Simulation summary

| Crystal | System | Theory | Remark | Result |
|---|---|---|---|---|
| glassy SiO_x at x = 1.5 (Si44O66 structural model) | one HF molecule, at one cell's bottleneck, in a ring of 7 Si and 5 O atoms, centred 2.05 Å from the nearest atom of the undisturbed glass, closest contact H to O 1.43 Å | transition-state theory on r²SCAN+rVV10 | not checked against measurements; the glass is a bond-switching model; may hold only below about 10^2 Pa; uncertain by an order of magnitude or more; a real film may be far more permeable | log10 of that cell's dilute-gas permeability in mol/(m s Pa) at 25 °C -19.2 |
| non-crystalline HfAl2O5 | one N2 molecule | transition-state theory on rev-vdW-DF2 on r²SCAN+rVV10 geometries | not checked against measurements; a learned potential made the glass; for the intact gas, which may also react with the glass; uncertain by an order of magnitude or more; a real film may be far more permeable; in some cells the gas is partly an ion, which semilocal DFT favours, or one of the path's saddles is unconfirmed, so the barrier may be too low, or a lower path may be missing, or the gas reacts beyond the saddle | log10 of the permeation coefficient in mol/(m·s·Pa) (low-pressure limit, 25 °C, median of 5 cells) -96.4; log10 of the permeation coefficient in mol/(m·s·Pa) (low-pressure limit, 200 °C, median of 5 cells) -66.7; log10 of the permeation coefficient in mol/(m·s·Pa) (low-pressure limit, 400 °C, median of 5 cells) -51.7 |
| amorphous Sc2O3 | one Ne atom | transition-state theory on rev-vdW-DF2 on r²SCAN+rVV10 geometries | not checked against measurements; a learned potential made the glass; uncertain by an order of magnitude or more; a real film may be far more permeable; in some cells one of the path's saddles is unconfirmed, so the barrier may be too low, or a lower path may be missing, or the gas only turns or shifts at the saddle | log10 of the permeation coefficient in mol/(m·s·Pa) (low-pressure limit, 25 °C, median of 5 cells) -60.9; log10 of the permeation coefficient in mol/(m·s·Pa) (low-pressure limit, 200 °C, median of 5 cells) -43.6; log10 of the permeation coefficient in mol/(m·s·Pa) (low-pressure limit, 400 °C, median of 5 cells) -34.8 |
| non-crystalline As2Se3 | one CO2 molecule | transition-state theory on r²SCAN on r²SCAN+rVV10 geometries | not checked against measurements; a learned potential made the glass; uncertain by an order of magnitude or more; a real film may be far more permeable; in some cells a lower path may be missing, or the top is approximate, as no saddle converged | log10 of the permeation coefficient in mol/(m·s·Pa) (low-pressure limit, 25 °C, median of 5 cells) -37.2; log10 of the permeation coefficient in mol/(m·s·Pa) (low-pressure limit, 200 °C, median of 5 cells) -29.2; log10 of the permeation coefficient in mol/(m·s·Pa) (low-pressure limit, 400 °C, median of 5 cells) -25.0 |
| non-crystalline La2Si2O7 | one Ar atom, at one cell's bottleneck, in a ring of 2 La, 4 Si and 6 O atoms, centred 1.58 Å from the nearest atom of the undisturbed glass, closest contact Ar to Si 2.64 Å | transition-state theory on r²SCAN+rVV10 | not checked against measurements; a learned potential made the glass; bonds of the glass change; one of the path's saddles is unconfirmed, so the barrier may be too low; uncertain by an order of magnitude or more; a real film may be far more permeable | log10 of that cell's dilute-gas permeability in mol/(m s Pa) at 25 °C -67.8; log10 of that cell's dilute-gas permeability in mol/(m s Pa) at 200 °C -47.9; log10 of that cell's dilute-gas permeability in mol/(m s Pa) at 400 °C -37.8; log10 of that cell's dilute-gas permeability in mol/(m s Pa) at 900 °C -27.6 |
| non-crystalline GeS2 | one H2O molecule, single-cell bottleneck, center-to-nearest-atom distance 2.97 Å in the pristine glass, closest approach 2.76 Å between H and S | transition-state theory on r²SCAN+rVV10 | not checked against measurements; a learned potential made the glass; may hold only below about 10^3 Pa; what the saddle joins is unconfirmed; the top is approximate, as no saddle converged; uncertain by an order of magnitude or more; a real film may be far more permeable | log10 of that cell's dilute-gas permeability in mol/(m s Pa) at 25 °C -11.6 |
| non-crystalline Hf2Si2O5N2 | one H2O molecule | transition-state theory on r²SCAN on r²SCAN+rVV10 geometries | not checked against measurements; a learned potential made the glass; may hold only below about 10^-5 Pa; for the intact gas, which may also react with the glass; may be too low, as a cell with no path isn't counted; uncertain by an order of magnitude or more; a real film may be far more permeable; in some cells the gas reacts beyond the saddle, or a lower path may be missing | log10 of the permeation coefficient in mol/(m·s·Pa) (low-pressure limit, 25 °C, median of 4 cells) -52.5 |
| amorphous MgAl2O4 | one N2 molecule | transition-state theory on r²SCAN+rVV10 | not checked against measurements; a learned potential made the glass; uncertain by an order of magnitude or more; a real film may be far more permeable; in some cells a lower path may be missing, or what the saddle joins is unconfirmed, or the top is approximate, as no saddle converged, or the gas is partly an ion, which semilocal DFT favours | log10 of the permeation coefficient in mol/(m·s·Pa) (low-pressure limit, 25 °C, median of 5 cells) -80.2; log10 of the permeation coefficient in mol/(m·s·Pa) (low-pressure limit, 200 °C, median of 5 cells) -56.2; log10 of the permeation coefficient in mol/(m·s·Pa) (low-pressure limit, 400 °C, median of 5 cells) -43.9 |
| non-crystalline GeO2 | one Ar atom, at one cell's bottleneck, in a ring of 7 Ge and 7 O atoms, centred 2.11 Å from the nearest atom of the undisturbed glass, closest contact Ar to O 2.73 Å | transition-state theory on r²SCAN+rVV10 | not checked against measurements; a learned potential made the glass; uncertain by an order of magnitude or more; a real film may be far more permeable | log10 of that cell's dilute-gas permeability in mol/(m s Pa) at 25 °C -26.9; log10 of that cell's dilute-gas permeability in mol/(m s Pa) at 200 °C -22.2; log10 of that cell's dilute-gas permeability in mol/(m s Pa) at 400 °C -19.7 |
| non-crystalline Y2Si2O7 | one triplet O2 molecule, at one cell's bottleneck, in a ring of 2 Y, 4 Si and 6 O atoms, centred 1.34 Å from the nearest atom of the undisturbed glass, closest contact O to O 2.39 Å | transition-state theory on r²SCAN+rVV10 | not checked against measurements; a learned potential made the glass; bonds of the glass change; the search can miss sites where the gas takes an electron or reacts; a lower path may be missing; uncertain by an order of magnitude or more; a real film may be far more permeable | log10 of that cell's dilute-gas permeability in mol/(m s Pa) at 25 °C -56.1; log10 of that cell's dilute-gas permeability in mol/(m s Pa) at 200 °C -41.1; log10 of that cell's dilute-gas permeability in mol/(m s Pa) at 400 °C -33.4; log10 of that cell's dilute-gas permeability in mol/(m s Pa) at 900 °C -25.6 |